* InGaZnO<sub>4</sub> (amorphous, low density, 5.24 g/cm³), In atom (bonded to 5 O; to 4 O without the defect; 3.65 Å from the defect) at an O vacancy holding one H (charge -1; as H on metal; the missing O was bonded to 1 In, 1 Ga and 1 Zn; nearest metals Zn at 1.6 Å, Ga at 2.1 Å, In at 2.7 Å, In at 3.6 Å and In at 3.7 Å): LAK on r2SCAN geometries (remark: such values missed their lab check, which had only other elements; a learned potential made the glass; metals trap two of the electrons, and in HSE06 such forms are almost never as stable as charge +1; includes a lasting rearrangement of the glass) ¹¹⁵In nuclear quadrupole coupling constant (C_Q) 350 MHz